First-principles data

r²SCAN run on amorphous Ga-Zn oxide (Ga:Zn = 1:2), O atom (neighbours Zn at 1.82 Å (which has 3 O), Ga at 1.87 Å (4 O), Zn at 1.97 Å (4 O); 3.85 Å from the defect) at an O vacancy with one H 2.1 Å away (charge +1; as H on metal; the missing O was bonded to 3 Ga; the metals nearest to the vacant site are Ga at 1.9 Å, Ga at 2.2 Å, Ga at 2.4 Å, Zn at 2.6 Å and Zn at 2.7 Å) (remark: not checked against measurements; a learned potential made the glass; without the cell's charged background, about 0.2 eV higher per unit of positive charge; with the core hole its sign may differ) finished: initial-state O 1s core-level binding energy shift relative to the O average in the defect-free film = 0.31 eV, defect-induced initial-state shift in the O 1s binding energy of the same atom = 0.59 eV
PBEsol ΔSCF on r2SCAN geometries run on monoclinic hafnium oxide (#14), nearest-neighbor F(O)–La(Hf) pair, charge -2, on the O site with 3 Hf at 2.04 to 2.14 Å, atom: F with 3 Hf at 2.07 to 2.74 Å, 2 O at 2.29 to 2.44 Å and 1 La at 2.42 Å, part of the defect (remark: such values missed their lab check, which had only other elements) finished: F 1s core-level shift with respect to F_O in the +1 charge state = -1.52 eV
RPBE//rev-vdW-DF2 run on the reaction TiCpCl3* → TiCpCl2* + Cl* on Al-terminated Al3Ti(110) precovered with 17.1 H per nm², 1.4 nm² cell (remark: the layer rearranges into a higher form than its reference, and a lower one may exist; the search may have missed a lower arrangement of the layer; the reactant is unbound in this method, so this means little) finished: forward barrier Ea,fwd, referenced to the adsorbed reactant = 0.10 eV
r2SCAN-D4/SMD//B3LYP-D4 run on H₃O⁺-assisted acid hydrolysis of the Ge-Ge σ bond in GeH(GeH₃)(OH)-GeH₃ in water (cluster model of germanium), 3 further explicit waters, etchant at 1 mol/L, direct path with no adduct (remark: this method missed its lab check; probably too high, as the hydronium must stay beside the bond) finished: G_rel of the reactant complex (RC) at 25 °C, with the infinitely separated reactants set to zero = 18.5 kJ mol⁻¹, TS ΔG relative to infinitely separated reactants, Ge-O bond formation, Ge-Ge bond cleavage and H transfer, 25 °C = 165.5 kJ mol⁻¹, free energy of the product complex with respect to the isolated reactants at 25 °C = 23.2 kJ mol⁻¹
rev-vdW-DF2 run on clean (11̄02) facet of α-phase Al₂O₃, ordered monolayer of the phosphonic acid C4H11O3P (R-PO(OH)2 → RPO3H* + H*, R = butyl, H* on a surface anion) (remark: this kind of calculation missed its lab check; at one density or more, protons moved, so the layer isn't quite the equation's product) finished: packing density with the lower energy per molecule (2.74 vs. 4.11) = 2.74 molecules/nm²
r²SCAN run on In-Ga-Zn oxide (amorphous, 1:3:6 metal atomic ratio), O atom (bonded to 2 Ga and 1 Zn; 3.26 Å from the defect) at an O vacancy (charge 0; the missing O was bonded to 1 In, 1 Ga and 2 Zn; nearest metals In at 1.6 Å, Ga at 1.9 Å, Zn at 2.1 Å, Zn at 2.1 Å and Zn at 3.5 Å) (remark: such values missed their lab check; a learned potential made the glass) finished: C_Q(¹⁷O) = 4.14 MHz, quadrupolar asymmetry parameter ηQ = 0.78
r2SCAN+rVV10 run on normal near-interface Si-O bond in the o-HfO₂(100) on a-SiO₂ system, 0.6 Å into the amorphous SiO2 from interface 1, total charge 0, reaction: Si-O + H2 → Si-H + H-O (remark: one path at one site in one model; may include a change elsewhere in the stack; not checked against measurements) finished: energy of the initial state with respect to the neutral site plus free H₂ = -0.16 eV, transition-state energy, ETS, with the bare neutral site and H₂ in the gas phase as the energy zero = 2.69 eV, FS energy referenced to the separated reactants, neutral site and gas-phase H₂ = 2.13 eV
LAK on r2SCAN geometries run on In-Ga-Zn oxide (amorphous, 4:1:1 metal atomic ratio), In atom (bonded to 6 O; 3.95 Å from the defect) at interstitial H (charge +1; as a hydroxyl; nearest metals Zn at 2.5 Å, In at 2.6 Å, In at 2.6 Å, In at 3.3 Å and Zn at 3.4 Å) (remark: such values missed their lab check, which had only other elements; a learned potential made the glass; the sign means little, as η is near 1) finished: indium-115 quadrupolar coupling C_Q = -148 MHz
PBEsol ΔSCF on r2SCAN+rVV10 geometries run on bare monoclinic-phase ZrO₂ (1̄11) substrate, surface Zr atom (bonded to 6 O and H; 1.1 Å below the adsorbate-free surface's top heavy atom) beside intact adsorbed SiH3(NiPr2), coverage 0.75 per nm² (remark: its lab check passed, but had no case like this; its calibration, in a metal, may not carry over; less sure for a transition metal in a compound) finished: binding energy Eb of the zirconium 3d5/2 level with respect to the vacuum level of the surface without adsorbates (calibrated to one measured line) = 186.41 eV
r2SCAN+rVV10//rev-vdW-DF2 run on NO adsorbed on Ru(0001) precovered with 9.8 CO per nm², 1.02 nm² cell (remark: the same calculation in rev-vdW-DF2 missed its lab check on clean surfaces) finished: E_ads (negative if bound) = -2.52 eV, E_ads − E_ads(clean surface), positive if weaker = 0.37 eV
r2SCAN on HSE06 geometries run on rutile TiO2 (P42/mnm), Mg on Ti's site next to a vacancy of O, charge +1, spin 1/2, about C1 symmetry, nucleus: O with 3 Ti at 1.92 to 2.10 Å, 2.59 Å from the atom with the most spin (remark: this charge is never the stable one) finished: net spin within the atom's Voronoi cell = 0.064 electrons
ωB97M-V//ωB97X-D3(BJ) run on the gas-phase protolysis Sc(Me-amd)3 + N2H4 → Sc(Me-amd)2(NH2NH) + HMe-amd, HMe-amd: N,N'-dimethylacetamidine, Me-amd: N,N'-dimethylacetamidinate (remark: this method missed its lab check on transition metals' reaction enthalpies) finished: H(products) − H(reactants) at 298 K = 55.1 kJ mol⁻¹, molar Gibbs energy change on reaction at 100 °C and a pressure of 1 bar = 38.2 kJ mol⁻¹, molar Gibbs energy change on reaction at 200 °C and a pressure of 1 bar = 32.7 kJ mol⁻¹, molar Gibbs energy change on reaction at 300 °C and a pressure of 1 bar = 26.9 kJ mol⁻¹, molar Gibbs energy change on reaction at 400 °C and a pressure of 1 bar = 21.0 kJ mol⁻¹
HSE run on wurtzite beryllium oxide, point defect Rh(Be) (remark: less sure for a partly filled d or f shell; the host's gap may be too narrow) finished: (2+/+) charge transition level above the VBM = 1.45 eV, (2+/+) charge transition level below the CBM = 8.12 eV, (+/0) charge transition level above the VBM = 3.08 eV, (+/0) charge transition level below the CBM = 6.49 eV, (0/-) charge transition level above the VBM = 5.28 eV, (0/-) charge transition level below the CBM = 4.29 eV
r2SCAN with semicore states run on In-Ga-Zn oxide (amorphous, 3:2:1 metal atomic ratio), Zn atom (bonded to 4 O at 1.93 to 2.06 Å), defect-free, quenched sample 8 (remark: such values missed their lab check; a learned potential made the glass) finished: ⁶⁷Zn quadrupolar coupling constant C_Q = -20.7 MHz
PBEsol ΔSCF on r2SCAN+rVV10 geometries run on clean hexagonal La₂O₃(0001), O atom (bonded to C; O-C 1.15 Å) of intact adsorbed Mo(CO)6, coverage 0.83 per nm² (remark: its lab check passed, but had no case like this; a bond of the surface opens; a little less sure, as it converged slowly) finished: binding energy Eb of the oxygen 1s level with respect to the vacuum level of the surface without adsorbates (calibrated to one measured line) = 537.34 eV
HSE06+rVV10 on r2SCAN+rVV10 geometries run on one Pt atom on free-standing monolayer 1H-MoS2 with one S vacancy in the upper face, at 6% biaxial tension (remark: the same calculation in r2SCAN+rVV10 missed its lab check) finished: energy change from an adatom on the pristine sheet to the most stable site = -2.35 eV, transition-state energy for passing through the sheet, relative to an adatom on the pristine sheet = -1.31 eV
r2SCAN ΔSCF on r2SCAN+rVV10 geometries run on bare Rh(111) slab, Cl atom (bonded to Si, and to Rh of the surface; one of 3 alike) of intact adsorbed SiHCl3, coverage 1.01 per nm² (remark: its lab check passed, but had no case like this; at best metastable, as a reacted form is lower) finished: Cl 2p3/2 binding energy (referenced to the Fermi level, calibrated to one measured line) = 200.49 eV
ωB97M-V/SMD//B3LYP-D4 run on the aqueous cleavage of the Si-Si bond of SiF2-Si on an edge of a ten-atom cage cut from silicon and capped with H, as on a (100) face (a cluster model of silicon) by water (helped by H3PO4), 3 further explicit waters, etchant at 1 mol/L, associative path (remark: this method missed its lab check) finished: gas-phase electronic contribution to ΔG‡ at 25 °C = -10.0 kJ mol⁻¹, contribution of implicit solvation to the free energy of activation at 25 °C = 25.9 kJ mol⁻¹, ΔZPVE term in ΔG‡ (25 °C) = 2.7 kJ mol⁻¹, thermal enthalpy component of the free energy barrier at 25 °C = -0.9 kJ mol⁻¹, −TΔS‡ at 25 °C = 61.1 kJ mol⁻¹
LAK on r2SCAN geometries run on In-Ga-Zn oxide (amorphous, 2:1:3 metal atomic ratio), O atom (bonded to 1 Ga and 3 Zn; 3.86 Å from the defect) at interstitial H (charge -1; as a hydroxyl; nearest metals Zn at 2.5 Å, In at 2.5 Å, Zn at 2.5 Å, Zn at 2.6 Å and In at 2.7 Å) (remark: such values missed their lab check; a learned potential made the glass; it may ionize in a larger cell; metals trap two of the electrons, and in HSE06 such forms are almost never as stable as charge +1) finished: C_Q(¹⁷O) = 0.97 MHz
ωB97M-V/SMD//B3LYP-D4 run on fourth intermediate in the aqueous cleavage of the Si-O bond of SiF3-OSi(OH)3 (a cluster model of SiO2) by F⁻, 6 further explicit waters, etchant at 1 mol/L, associative path; at this point: adduct finished: Wiberg index of the scissile Si–O bond to the leaving group = 0.35, partial charge on the central Si from IAO population analysis = 1.97 e, IAO charge on the leaving O = -0.85 e
r2SCAN on HSE06 geometries run on Si (silicon), point defect Mgᵢ, charge +1, spin 1/2, about Td symmetry, nucleus: Si with 4 Si at 2.35 to 2.36 Å, 9.74 Å from the atom with the most spin, mean of 12 alike (remark: probably depends on the cell's size; sensitive to the k-mesh) finished: net spin within the atom's Voronoi cell = 0.005 electrons
r²SCAN run on Ti₅Si₃ (pentatitanium trisilicide) (#193), Cd impurity, rich limits set by the pure elements or spontaneous vacancies, ignoring other compounds (remark: this method missed its lab check; this route is in doubt) finished: Q (V_Ti mechanism, equilibrium, Ti-rich, from the most stable site) = 6.60 eV, equilibrium activation energy Q for diffusion via Ti vacancies in the Si-rich limit, measured from its lowest-energy site = 4.11 eV
r2SCAN ΔSCF run on amorphous In-Ga-Zn oxide (In:Ga:Zn = 5:1:6), Zn atom (neighbours O at 1.99, 2.06 and 2.07 Å; H at 1.64 Å; nearest metal In at 2.90 Å; 1.64 Å from the defect) at an O vacancy with one H 2.7 Å away (charge -1; as H on metal; the missing O was bonded to 1 In, 1 Ga and 1 Zn; the metals nearest to the vacant site are Ga at 1.6 Å, Zn at 1.7 Å, In at 2.3 Å, Zn at 3.2 Å and Zn at 3.7 Å) (remark: not checked against measurements; a learned potential made the glass; it may ionize in a larger cell; metals trap two of the electrons, and in HSE06 such forms are almost never as stable as charge +1; without the cell's charged background, about 0.2 eV higher per unit of positive charge) finished: Zn 2p BE shift vs. mean Zn BE of the defect-free film = -0.16 eV
HSE run on oxygen interstitial (O_i) in amorphous Ga₂O₃, at a site where it rests at charge 0 as a peroxide ion, with O bonded to Ga at 1.97 Å, Ga at 1.98 Å, and O bonded to Ga at 1.94 Å, Ga at 1.95 Å (remark: a learned potential made the glass; not checked against measurements, and a related check on crystals missed; a single hole may be bound too weakly; one site in one model; includes a lasting rearrangement of the glass) finished: (-/2-) charge transition level below the CBM = 2.03 eV, (-/2-) charge transition level above the VBM = 1.54 eV